First-principles data

| Formula | Symmetry | Case | Method | Total magnetic moment per atom [μB per atom] |
|---|---|---|---|---|
| high-temperature trivanadium pentoxide | C2/c | at 5 GPa | DFT-PBEsol | 0.58 |